Calculated properties

crystal	system	theory	remark	result
reaction Ru(C6H6)(chd)* → Ru(chd)* + C6H6* on Al-terminated RuAl(100) precovered with 6.2 CH3 per nm²	1.61 nm² cell, chd: 1,3-cyclohexadiene	harmonic transition-state theory on r2SCAN+rVV10//rev-vdW-DF2	the same calculation in rev-vdW-DF2 missed its lab check on clean surfaces' barriers; may be too fast, as any rise to the separated fragments isn't counted	lg(k_fwd/s⁻¹) at 200 °C -5.2; lg(k_fwd/s⁻¹) at 300 °C -2.2; lg(k_fwd/s⁻¹) at 400 °C -0.1; decadic logarithm of the reactive sticking coefficient at 300 °C in the absence of blocking by the layer -12.6
the reaction Ir(C2H4)2(acac)* + O* → Ir(C2H4)2* + CH3C(O)2CHC(CH3)O* on Ir(100)	acac: acetylacetonate	harmonic transition-state theory on rev-vdW-DF2	this method missed its lab check on barriers; the path may rise further; only an estimate, as no saddle converged	log10 of the forward rate constant in s⁻¹ at 200 °C, per site at unit coverages 3.2; log10 of the forward rate constant in s⁻¹ at 300 °C, per site at unit coverages 5.0; log10 of the forward rate constant in s⁻¹ at 400 °C, per site at unit coverages 6.2
reaction Ti(N(CH3)2)3(Cp)* → Ti(N(CH3)2)2(Cp)* + N(CH3)2* on Si-terminated C54-TiSi2(111) precovered with 2.8 (Cp) per nm²	1.82 nm² cell	harmonic transition-state theory on rev-vdW-DF2	this method missed its lab check on clean surfaces' barriers; may be too fast, as any rise to the separated fragments isn't counted	lg(k_fwd/s⁻¹) at 200 °C -3.6; lg(k_fwd/s⁻¹) at 300 °C -0.9; lg(k_fwd/s⁻¹) at 400 °C 0.9; decadic logarithm of the reactive sticking coefficient at 300 °C in the absence of blocking by the layer -13.5
reaction ZrCp2Cl2* → Zr(cyclo[CCHCHCHCH])CpCl2* + H* on Si-terminated ZrSi2(021) (axes c < a < b)	-	harmonic transition-state theory on optB88-vdW//rev-vdW-DF2	the same calculation in rev-vdW-DF2 missed its lab check on barriers; the barrier may be far too high, as the path may not begin at the reactant's lowest pose	lg(k_fwd/s⁻¹) at 200 °C 1.4; lg(k_fwd/s⁻¹) at 300 °C 3.3; lg(k_fwd/s⁻¹) at 400 °C 4.7; log10 of the site-normalized backward rate constant in s⁻¹ at unit coverages, 300 °C -4.9; log10 of the reactive uptake coefficient per gas-surface collision at T = 300 °C -4.7
the reaction NiCl2* → NiCl* + Cl* on Ni/Si-terminated NiSi(111) precovered with 5.2 I per nm²	1.16 nm² cell	harmonic transition-state theory on r2SCAN+rVV10//rev-vdW-DF2	the same calculation in rev-vdW-DF2 missed its lab check on clean surfaces' barriers; the layer rearranges into a higher form than its reference, and a lower one may exist; it may split as it lands; the barrier may be too high, as the path starts above the reactants' lowest state; the saddle has no imaginary mode on a rigid slab; the saddle is mainly another motion than the bond's breaking	lg(k_fwd/s⁻¹) at 200 °C 7.8; lg(k_fwd/s⁻¹) at 300 °C 8.7; lg(k_fwd/s⁻¹) at 400 °C 9.3
the reaction CH3CH2OH* → CH3CHOH* + H* on Mo(110) precovered with 1.1 PhMe per nm²	1.75 nm² cell	harmonic transition-state theory on rev-vdW-DF2	this method missed its lab check on clean surfaces' barriers	lg(k_fwd/s⁻¹) at 200 °C 6.6; lg(k_fwd/s⁻¹) at 300 °C 7.6; lg(k_fwd/s⁻¹) at 400 °C 8.3; log10 of the site-normalized backward rate constant in s⁻¹ at unit coverages, 300 °C 2.8
Mo(NH2)(PF3)2* dissociation to Mo(PF3)2* + NH2* on β-Mo2N(001) (Mo/N termination)	-	harmonic transition-state theory on optB88-vdW//rev-vdW-DF2	the same calculation in rev-vdW-DF2 missed its lab check on barriers	lg(k_fwd/s⁻¹) at 200 °C 5.5; lg(k_fwd/s⁻¹) at 300 °C 6.9; lg(k_fwd/s⁻¹) at 400 °C 7.9; log10 of the site-normalized backward rate constant in s⁻¹ at unit coverages, 300 °C 8.6
SiH4(a) + Br(a) → SiH3(a) + HBr(a) on Mo5Si3(110) (Si-terminated)	-	harmonic transition-state theory on optB88-vdW//rev-vdW-DF2	the same calculation in rev-vdW-DF2 missed its lab check on barriers	log10 of the forward rate constant in s⁻¹ at 200 °C, per site at unit coverages -5.2; log10 of the forward rate constant in s⁻¹ at 300 °C, per site at unit coverages -1.9; log10 of the forward rate constant in s⁻¹ at 400 °C, per site at unit coverages 0.4; log10 of the site-normalized backward rate constant in s⁻¹ at unit coverages, 300 °C 7.6
the reaction Co(iPr-amd)2* → Co(iPr-amd)* + iPr-amd* on Si-terminated CoSi2(111) precovered with 5.4 Cl per nm²	1.49 nm² cell, iPr-amd: N,N'-diisopropylacetamidinate	harmonic transition-state theory on RPBE//rev-vdW-DF2	includes a transfer of charge that depends on the cell, and is probably overstated; a lower path may have been missed; may be too fast, as any rise to the separated fragments isn't counted; may be bound too weakly, as this method favours another spin	lg(k_fwd/s⁻¹) at 200 °C -26.0; lg(k_fwd/s⁻¹) at 300 °C -19.6; lg(k_fwd/s⁻¹) at 400 °C -15.0
reaction Si2H6* → 2 SiH3* on Ni-terminated δ-Ni2Si(100) (axes b < a < c) precovered with 13.4 Si per nm²	1.05 nm² cell	harmonic transition-state theory on r2SCAN+rVV10//rev-vdW-DF2	the same calculation in rev-vdW-DF2 missed its lab check on clean surfaces' barriers	lg(k_fwd/s⁻¹) at 200 °C -1.1; lg(k_fwd/s⁻¹) at 300 °C 1.2; lg(k_fwd/s⁻¹) at 400 °C 2.8; log10 of the reactive uptake coefficient per gas-surface collision at T = 300 °C -10.4
carbon-depositing step CCO* → CO* + C* on the (100) face of rhodium	-	harmonic transition-state theory on optB88-vdW//rev-vdW-DF2	the same calculation in rev-vdW-DF2 missed its lab check on barriers	lg(k_fwd/s⁻¹) at 200 °C 7.6; lg(k_fwd/s⁻¹) at 300 °C 8.5; lg(k_fwd/s⁻¹) at 400 °C 9.1; log10 of the site-normalized backward rate constant in s⁻¹ at unit coverages, 300 °C -0.7
reaction of adsorbed TiI4 with adsorbed SiI3 to adsorbed TiI3 and adsorbed SiI4 on Si-terminated TiSi(210) (axes b < c < a)	-	harmonic transition-state theory on rev-vdW-DF2	this method missed its lab check on barriers; an adsorbate has partly split; further bonds break past the saddle	log10 of the forward rate constant in s⁻¹ at 200 °C, per site at unit coverages 8.1; log10 of the forward rate constant in s⁻¹ at 300 °C, per site at unit coverages 8.9; log10 of the forward rate constant in s⁻¹ at 400 °C, per site at unit coverages 9.4; log10 of the site-normalized backward rate constant in s⁻¹ at unit coverages, 300 °C 9.3
reaction AlI* → Al* + I* on Al-terminated D023-ZrAl3(110)	-	harmonic transition-state theory on r2SCAN+rVV10//rev-vdW-DF2	the same calculation in rev-vdW-DF2 missed its lab check on barriers	lg(k_fwd/s⁻¹) at 200 °C 9.3; lg(k_fwd/s⁻¹) at 300 °C 9.9; lg(k_fwd/s⁻¹) at 400 °C 10.3; log10 of the site-normalized backward rate constant in s⁻¹ at unit coverages, 300 °C 6.3; log10 of the reactive uptake coefficient per gas-surface collision at T = 300 °C 0.0
NH3* + F* → NH2* + HF* step on the (100) surface of HfN with mixed Hf/N termination	-	harmonic transition-state theory on RPBE//rev-vdW-DF2	freeing the products takes more than this barrier; the path's real top is probably higher; only an estimate, as no saddle converged; a reactant or product has no intact minimum	log10 of the forward rate constant in s⁻¹ at 200 °C, per site at unit coverages -4.7; log10 of the forward rate constant in s⁻¹ at 300 °C, per site at unit coverages -1.7; log10 of the forward rate constant in s⁻¹ at 400 °C, per site at unit coverages 0.4
H atom transfer from adsorbed CH2CH to the Al-terminated Ni2Al3(10-11) surface, leaving C2H2*	-	harmonic transition-state theory on rev-vdW-DF2	this method missed its lab check on barriers	lg(k_fwd/s⁻¹) at 200 °C 7.2; lg(k_fwd/s⁻¹) at 300 °C 8.3; lg(k_fwd/s⁻¹) at 400 °C 9.0; log10 of the site-normalized backward rate constant in s⁻¹ at unit coverages, 300 °C 4.3
H atom transfer from adsorbed CH2C(O)CHCCH to the Al-terminated NiAl(100) surface, leaving CH2C(O)CHCC*	-	harmonic transition-state theory on optB88-vdW//rev-vdW-DF2	the same calculation in rev-vdW-DF2 missed its lab check on barriers	lg(k_fwd/s⁻¹) at 200 °C 0.7; lg(k_fwd/s⁻¹) at 300 °C 2.9; lg(k_fwd/s⁻¹) at 400 °C 4.5; log10 of the site-normalized backward rate constant in s⁻¹ at unit coverages, 300 °C 4.8
the reaction Si(CH3)3(N(C(CH3)(NCH3))(CH3))* → Me-amd* + Si(CH3)3* on Co(0001)	Me-amd: N,N'-dimethylacetamidinate	harmonic transition-state theory on rev-vdW-DF2	this method missed its lab check on barriers	lg(k_fwd/s⁻¹) at 200 °C 3.1; lg(k_fwd/s⁻¹) at 300 °C 4.7; lg(k_fwd/s⁻¹) at 400 °C 5.9; log10 of the site-normalized backward rate constant in s⁻¹ at unit coverages, 300 °C -2.8; log10 of the reactive uptake coefficient per gas-surface collision at T = 300 °C -4.5
Al(C2H5)3* + CuCl* → Al(C2H5)3Cl* + Cu* step on the (001) facet of the η2 phase of CuAl with Al/Cu termination, Miller indices referred to axes b < c < a	-	harmonic transition-state theory on optB88-vdW//rev-vdW-DF2	the same calculation in rev-vdW-DF2 missed its lab check on barriers; only an estimate, as no saddle converged	log10 of the forward rate constant in s⁻¹ at 200 °C, per site at unit coverages 4.8; log10 of the forward rate constant in s⁻¹ at 300 °C, per site at unit coverages 6.1; log10 of the forward rate constant in s⁻¹ at 400 °C, per site at unit coverages 7.0; log10 of the site-normalized backward rate constant in s⁻¹ at unit coverages, 300 °C 8.3
reaction Ru(CH2CHCHCH2)(PhEt)* → Ru(CH2CHCHCH2)* + PhEt* on Ru(0001) precovered with 5.0 O per nm²	1.59 nm² cell, PhEt: ethylbenzene	harmonic transition-state theory on r2SCAN+rVV10//rev-vdW-DF2	the same calculation in rev-vdW-DF2 missed its lab check on clean surfaces' barriers; a pose with a barely broken bond is lower; an adsorbed state may be short-lived; may be too fast, as any rise to the separated fragments isn't counted	lg(k_fwd/s⁻¹) at 200 °C 10.7; lg(k_fwd/s⁻¹) at 300 °C 11.1; lg(k_fwd/s⁻¹) at 400 °C 11.4
surface reaction Si(CH3)3(OC(CH3)(CHC(CH3)(O)))(ads) → Si(CH3)2(OC(CH3)(CHC(CH3)(O)))(ads) + CH3(ads) on Ni(111)	-	harmonic transition-state theory on rev-vdW-DF2	this method missed its lab check on barriers	lg(k_fwd/s⁻¹) at 200 °C 0.9; lg(k_fwd/s⁻¹) at 300 °C 2.8; lg(k_fwd/s⁻¹) at 400 °C 4.2; log10 of the site-normalized backward rate constant in s⁻¹ at unit coverages, 300 °C -0.5; log10 of the reactive uptake coefficient per gas-surface collision at T = 300 °C -1.2
*SiF2I2 → *SiF2I + *I on the Si/Ti-terminated Ti5Si3(0001) facet	-	harmonic transition-state theory on RPBE//rev-vdW-DF2	the program warned about an electronic state; an adsorbate has partly split; it probably has a faster way to split	lg(k_fwd/s⁻¹) at 200 °C 11.4; lg(k_fwd/s⁻¹) at 300 °C 11.6; lg(k_fwd/s⁻¹) at 400 °C 11.8
the reaction Ti(N(CH3)2)2(NH)Cl* → Ti(N(CH3)2)2(HCl)N* on N/Ti-terminated TiN(100)	-	harmonic transition-state theory on r2SCAN+rVV10//rev-vdW-DF2	the same calculation in rev-vdW-DF2 missed its lab check on barriers; probably too high; no saddle, and the path may rise further	lg(k_fwd/s⁻¹) at 200 °C -14.2; lg(k_fwd/s⁻¹) at 300 °C -9.0; lg(k_fwd/s⁻¹) at 400 °C -5.2
reaction Al(CH3)* → Al* + CH3* on Al-terminated Al3Ta(110) precovered with 9.3 C per nm²	1.4 nm² cell	harmonic transition-state theory on RPBE//rev-vdW-DF2	the surface itself rearranges; the layer rearranges into a lower form than its reference; the layer has a lower arrangement that the search missed; counts from the reactant's rearranged layer; the top may be too high, as its layer is in a higher form than the reactant's; the search may have missed a lower arrangement of the layer; may include a further rebuilding of the surface	lg(k_fwd/s⁻¹) at 200 °C 8.3; lg(k_fwd/s⁻¹) at 300 °C 9.0; lg(k_fwd/s⁻¹) at 400 °C 9.4
SiH3CH3* dissociation into SiH2CH3* and H* on Si-terminated Mo3Si(110) with 17.0 preadsorbed O atoms per nm²	1.35 nm² cell	harmonic transition-state theory on r2SCAN+rVV10//rev-vdW-DF2	the same calculation in rev-vdW-DF2 missed its lab check on clean surfaces' barriers; the surface itself rearranges; the layer rearranges into a lower form than its reference; it may split as it lands; the layer has a lower arrangement that the search missed; counts from the reactant's rearranged layer; the top may be too high, as its layer is in a higher form than the reactant's; the search may have missed a lower arrangement of the layer; may include a further rebuilding of the surface	lg(k_fwd/s⁻¹) at 200 °C 1.2; lg(k_fwd/s⁻¹) at 300 °C 3.2; lg(k_fwd/s⁻¹) at 400 °C 4.6
reaction TiCpCl3* → TiCpCl2* + Cl* on Al-terminated γ-TiAl(110) precovered with 5.8 C2H5 per nm²	1.37 nm² cell	harmonic transition-state theory on optB88-vdW//rev-vdW-DF2	the same calculation in rev-vdW-DF2 missed its lab check on clean surfaces' barriers; the surface itself rearranges; the layer rearranges into a higher form than its reference, and a lower one may exist; may include a further rebuilding of the surface; a lower path, on which other bonds change too, may exist; may be too fast, as any rise to the separated fragments isn't counted	lg(k_fwd/s⁻¹) at 200 °C -5.1; lg(k_fwd/s⁻¹) at 300 °C -1.9; lg(k_fwd/s⁻¹) at 400 °C 0.4; decadic logarithm of the reactive sticking coefficient at 300 °C in the absence of blocking by the layer -12.6
reaction TaH3Cp2* + H* → TaH2Cp2* + H2* on N-terminated ε-TaN(10-11)	-	harmonic transition-state theory on RPBE//rev-vdW-DF2	an adsorbate's ring lies on the surface, and has nearly left its metal; the barrier may be far too high, as the path may not begin at the reactant's lowest pose; no saddle, and the path may rise further; a reactant or product has no intact minimum	log10 of the forward rate constant in s⁻¹ at 200 °C, per site at unit coverages -10.7; log10 of the forward rate constant in s⁻¹ at 300 °C, per site at unit coverages -6.3; log10 of the forward rate constant in s⁻¹ at 400 °C, per site at unit coverages -3.1